First-principles data

PBE0-D3(BJ)//ωB97X-D3(BJ) gives the gas-phase ion-pair formation e⁻ + SeMe(NHtBu) → Se(NHtBu)⁺ + CH3⁻ + e⁻ (remark: not checked against measurements) a thermodynamic energy threshold E_thr at 0 K of 10.07 eV.
G0W0@ωB97X-D3(BJ)//ωB97X-D3(BJ) gives gaseous n-C4F9 (name: nonafluorobutyl radical) (remark: not checked against measurements) an IE of occupied level 19, numbered from the top with degenerate levels merged of 23.9 eV, an IE of occupied level 20, numbered from the top with degenerate levels merged of 25.8 eV, an IE of occupied level 21, numbered from the top with degenerate levels merged of 27.1 eV, an IE of occupied level 22, numbered from the top with degenerate levels merged of 39.1 eV, an IE of occupied level 23, numbered from the top with degenerate levels merged of 40.4 eV and an IE of occupied level 25, numbered from the top with degenerate levels merged of 41.1 eV.
r2SCAN on r2SCAN+rVV10 geometries predicts that an O atom (in C4H10AlO4; bonded to H and O; accepting an H bond from O, donating an H bond to O) of the adsorbed product of the step O-AlMe(OiPr)* + O3 → O-AlMe(OCMe2-OOOH)* (earlier: AlMe2(OiPr) monomer binds at O-H and loses Me as CH4) on α-Al2O3 (0001) (hydroxylated, bridging OH: 15.3 nm⁻²) (adsorbed at a surface density of 0.73 × 10¹⁴ per cm²) (remark: the product may have lower forms) has a Bader atomic charge q(O) in the electronic ground state of -0.64 e.
PBEsol ΔSCF on r2SCAN+rVV10 geometries gives a surface Cu atom (bonded to O, and to Cl of the adsorbate; 0.6 Å below the adsorbate-free surface's top heavy atom) beside reacted SiHCl3 (split into Cl2HSi (on Cu and O) and Cl (on Cu)) on clean (111) surface of Cu2O (adsorbed at a surface density of 0.81 × 10¹⁴ per cm²) (remark: its lab check passed, but had no case like this; another termination may be more stable; the surface is metastable, as it has a lower form; includes a rearrangement of the slab; other products may be lower; less sure for a transition metal in a compound) a Cu 2p3/2 core-level shift with respect to the substrate line of 0.34 eV.